First-principles data

optB88-vdW//rev-vdW-DF2 run on the reaction Mo(CH2CHCH2)Cp(CO)2* → Mo(CH2CCH2)Cp(CO)2* + H* on Mo(321) precovered with 10.8 NH per nm², 1.67 nm² cell (remark: the same calculation in rev-vdW-DF2 missed its lab check on clean surfaces' barriers; an adsorbed state may be short-lived; it may split as it lands) finished: E_a from the adsorbed reactant = 1.17 eV
rev-vdW-DF2 run on adsorbed CH3OH → adsorbed CH2OH + adsorbed H on Ir(111) bearing 2.5 Me-amd ligands per nm², 1.61 nm² cell, Me-amd: N,N'-dimethylacetamidinate (remark: this method missed its lab check on clean surfaces' barriers) finished: E_a from the adsorbed reactant = 0.81 eV, E_TS − E(separately adsorbed products) = 0.86 eV, apparent activation energy relative to the gas-phase reactant = 0.12 eV
optB88-vdW//rev-vdW-DF2 run on reaction Si2H6* → 2 SiH3* on Rh(111) precovered with 2.5 Me-amd per nm², 1.57 nm² cell, Me-amd: N,N'-dimethylacetamidinate (remark: the same calculation in rev-vdW-DF2 missed its lab check on clean surfaces' barriers; it may split as it lands; the path may rise further; only an estimate, as no saddle converged; further bonds break past the saddle) finished: E_a from the adsorbed reactant = 0.03 eV
r2SCAN+rVV10//rev-vdW-DF2 run on the reaction (CH3)2NNH2* → N(CH3)2* + NH2* on Ru(0001) precovered with 9.8 O per nm², 1.02 nm² cell (remark: the same calculation in rev-vdW-DF2 missed its lab check on clean surfaces' barriers) finished: E_a from the adsorbed reactant = 0.84 eV, E_TS(covered) − E_TS(clean), both relative to the gas phase = 0.10 eV
r2SCAN+rVV10//rev-vdW-DF2 run on Co(CH2CHCH2)(CO)3* → Co(CO)3* + CH2CHCH2* on Cl-precovered, Si-terminated CoSi2(111) (8.1 Cl/nm²), supercell area of 1.49 nm² (remark: the same calculation in rev-vdW-DF2 missed its lab check on clean surfaces' barriers; the surface itself rearranges; a lower path may have been missed) finished: E_a from the adsorbed reactant = 2.10 eV, apparent activation energy relative to the gas-phase reactant = 1.62 eV